We ran r²SCAN+D3(BJ) on Ag4SSe (P4mm, #99) and found that its mean high-frequency relative permittivity is 8.498 and its static refractive index n(0) averaged over directions is 2.915.

We ran DFT (PBEsol) on Ag2CdSiS2Se2 (Fmm2, #42) (remark: doubtful) and found that its mean high-frequency relative permittivity is 8.018 and its static refractive index n(0) averaged over directions is 2.832.

When CuPS3 (P42/mnm, #136) (+3.6% uniaxial strain along [001], other dimensions held) is calculated with DFT (PBEsol) (remark: doubtful), the mean high-frequency relative permittivity is 7.537 and the static refractive index n(0) averaged over directions is 2.745.

When SrLaPTe (R3m, #160) is calculated with DFT (PBEsol) (remark: doubtful), the mean high-frequency relative permittivity is 9.616 and the static refractive index n(0) averaged over directions is 3.101.

We ran DFT (PBEsol) on ZnMg3SeS3 (Pmm2, #25) and found that its mean high-frequency relative permittivity is 4.766 and its static refractive index n(0) averaged over directions is 2.183.

We ran DFT (PBEsol) on In3AlP4 (R3m, #160) (remark: doubtful) and found that its mean high-frequency relative permittivity is 10.33 and its static refractive index n(0) averaged over directions is 3.214.

We ran SOGGA on SrZrP2O8 (C2/m, #12) and found that its mean high-frequency relative permittivity is 3.107 and its static refractive index n(0) averaged over directions is 1.763.

We ran r2SCAN meta-GGA on Ca2Mg4SSe5 (P-1, #2) and found that its mean high-frequency relative permittivity is 5.458 and its static refractive index n(0) averaged over directions is 2.336.